Simulation summary

formula	symmetry	case	theory	remark	result	lab value
Sr3Ga2As4	C2/c	(001) surface	r²SCAN	-	surface energy 0.6 J/m2	-
monoclinic Sc5Ge2(111)	C2/c	-	PET-MAD, on structures that it relaxed and DFT didn't	on (111), next to Sc	barrier to splitting adsorbed NH3 by a learned potential, which relaxed the structures 0.61 eV; transition-state energy for splitting NH3 by a learned potential, which relaxed the structures -0.606 eV; energy of NH3's fragments side by side by a learned potential, which relaxed the structures -3.27 eV	-
L12 ScPt3(111)	Pm-3m	-	RPBE	on (111), C next to Pt, O to Pt and Sc	barrier to splitting adsorbed CO2 in RPBE 0.89 eV; barrier to splitting gaseous CO2 in RPBE 0.694 eV; energy of CO2's fragments side by side in RPBE 0.19 eV; transition-state energy for splitting CO2 in RPBE 0.69 eV	-
Mg4Hf12N15H	I4/mmm	no spin	r²SCAN	-	formation energy -1.7 eV/atom	-
tetragonal Li2CdTiO4	I-4m2	-	r²SCAN	-	magnetic moment 0.0 μB/atom	-
triclinic Zn6VO4(PO4)3	P1	W replacing vanadium	r²SCAN, against HSE06's band edges	-	defect's donor level, below the conduction-band bottom 1.34 eV; defect's deepest level, from the nearer band edge 1.34 eV; peak of the defect's emission 2.96 eV; defect's classical barrier to capture 2.48 eV	-
Y2Ni3	Cmce	-	r²SCAN	-	magnetic moment 0.0 μB/atom	-
PdTe5	P2/m	-	r²SCAN+rVV10	-	formation energy -0.1 eV/atom	-
monoclinic PbAu3O6	C2/m	-	r²SCAN	-	formation energy -0.4 eV/atom	-
ZrTe3	P21/m	-	r²SCAN+rVV10	-	elongation of the equilibrium shape 1.88; flatness of the equilibrium shape 1.655; share of the equilibrium shape on its main form of face 43 %; mean surface energy of the equilibrium shape 0.33 J/m²; formation energy of a 5 nm particle -0.740 eV per atom; sphericity of the equilibrium shape 0.80	-
GaS	R-3m	-	rev-vdW-DF2	-	formation energy -0.7 eV/atom	GaS (P63/mmc): formation enthalpy = -209.3 kJ/mol, or -1.085 eV/atom (298 K)
triclinic Sc2Ge2O7(010)	P-1	on: cation	r²SCAN	-	adsorption energy of H2O on a metal or metalloid ion -1.11 eV; adsorption energy of NH3 on a metal or metalloid ion -1.18 eV; adsorption energy of H2O on a metal or metalloid ion less that of NH3 0.07 eV	-
triclinic TlAg7(P2O7)4	P1	-	r²SCAN	-	bulk modulus 91 GPa	-
monoclinic Sn5Se4	P2_1/c	compare: mixture	RPBE against the same mixture relaxed again	-	energy in RPBE above the mixture of its competing phases 75 meV per atom	-
tetragonal CdZnSi2P4	I-4	start: r²SCAN	G0W0 from r²SCAN	-	least direct gap by G0W0 from r2SCAN 2.25 eV; excess of the least direct gap over the band gap by G0W0 from r2SCAN 0.00 eV	-
Mg2CdZnS4	I-42m	-	DD-r²SCANH with spin-orbit coupling	-	computed band gap 4.2 eV	-